First-principles data

When Hf<sub>i</sub> in Si (charge +1, spin 3/2, about Td symmetry, nucleus: Si with 4 Si at 2.34 to 2.46 Å and 1 Hf at 2.80 Å, 2.8 Å from the atom with the most spin, mean of 6 alike) is calculated with PBEsol on HSE06 geometries (remark: the isotropic part lacks core polarization), the ²⁹Si a<sub>iso</sub> is -0.57 MHz and the anisotropic HF interaction constant b for ²⁹Si (defined by A∥ = a + 2b) is -3.18 MHz. When Sb<sub>N</sub> in β-Si<sub>3</sub>N<sub>4</sub> (charge +1, spin 1/2, on the N site with 3 Si at a mean 1.74 Å, about Cs symmetry, nucleus: Si with 3 N at 1.72 to 1.77 Å and 1 Sb at 2.41 Å, 2.41 Å from the atom with the most spin, mean of 2 alike) is calculated with r2SCAN on HSE06 geometries (remark: this charge is never the stable one; the isotropic part lacks core polarization), the ²⁹Si a<sub>iso</sub> is 6.82 MHz and the anisotropic HF interaction constant b for ²⁹Si (defined by A∥ = a + 2b) is -1.93 MHz. When v<sub>Si</sub> in 4H-SiC (4H polytype, charge -1, spin 3/2, on the hexagonal site of Si, about C3v symmetry, nucleus: Si with 4 C at 1.88 to 1.89 Å, 4.74 Å from the atom with the most spin, mean of 3 alike) is calculated with HSE06 (remark: the isotropic part lacks core polarization), the ²⁹Si a<sub>iso</sub> is 0.61 MHz and the anisotropic HF interaction constant b for ²⁹Si (defined by A∥ = a + 2b) is -0.06 MHz. When the Al<sub>Si</sub>–C<sub>Si</sub> pair in α-quartz SiO<sub>2</sub> in P3<sub>2</sub>21 (charge 0, spin 1/2, about C1 symmetry, nucleus: Si with 4 O at 1.60 to 1.66 Å, 1.66 Å from the atom with the most spin) is calculated with HSE06 (remark: the isotropic part lacks core polarization), the ²⁹Si a<sub>iso</sub> is 37.8 MHz and the anisotropic HF interaction constant b for ²⁹Si (defined by A∥ = a + 2b) is -0.78 MHz.